Calculated properties

isotropic Eliashberg theory in r2SCAN gives Sc3SbSe2 in C2/c, monoclinic a superconducting temperature by isotropic Eliashberg theory of 0.9 K.
isotropic Eliashberg theory in r2SCAN predicts that Cu3SiSe4 in I-42m has a superconducting temperature by isotropic Eliashberg theory of 0.0 K.
isotropic Eliashberg theory in PBEsol gives In4SbS3 in I4/mmm, tetragonal a superconducting temperature by isotropic Eliashberg theory of 7.5 K.
isotropic Eliashberg theory in r2SCAN gives Sc3Ni2Al4 in P-6 a superconducting temperature by isotropic Eliashberg theory of 0.0 K.
isotropic Eliashberg theory in r2SCAN gives Sc3Zr5N8 in R-3m, rhombohedral a superconducting temperature by isotropic Eliashberg theory of 6.3 K.
Experiment gives La3InO (Pm-3m) a superconducting temperature of 10 K (perovskite). isotropic Eliashberg theory in r2SCAN predicts that antiperovskite La3InO in Pm-3m (spin-orbit: if heavy) has a superconducting temperature by isotropic Eliashberg theory of 0.0 K.
isotropic Eliashberg theory in r2SCAN predicts that Ca in Im-3m, cubic has a superconducting temperature by isotropic Eliashberg theory of 0.0 K.
isotropic Eliashberg theory in PBEsol gives 1T-TiSe2 in P-3m1 a superconducting temperature by isotropic Eliashberg theory of 1.2 K.
isotropic Eliashberg theory in r2SCAN gives NiZnAl4 in I4/mcm (spin-orbit: if heavy) a superconducting temperature by isotropic Eliashberg theory of 0.3 K.
isotropic Eliashberg theory in r2SCAN predicts that Ti3Cu2 in P4/nmm, tetragonal (spin-orbit: if heavy) has a superconducting temperature by isotropic Eliashberg theory of 0.0 K.
Eliashberg theory (on r2SCAN's linear response, with PBEsol's spin-orbit correction) predicts that HfZr9In2 in Pmmm, orthorhombic (spin-orbit: if heavy) has a superconducting temperature by isotropic Eliashberg theory of 6.6 K, a superconducting temperature by anisotropic Eliashberg theory in r2SCAN, with any correction for spin-orbit coupling of 6.9 K, an electron-phonon coupling λ of 0.87, a logarithmic mean energy of the phonons that couple in r2SCAN, with any correction for spin-orbit coupling of 12.9 meV, a Sommerfeld coefficient γ in r2SCAN, with any correction for spin-orbit coupling of 61.19 mJ/(mol K²) and a London penetration depth without defects of 84 nm.
isotropic Eliashberg theory in r2SCAN predicts that HoNiC2 in Amm2 has a superconducting temperature by isotropic Eliashberg theory of 2.5 K.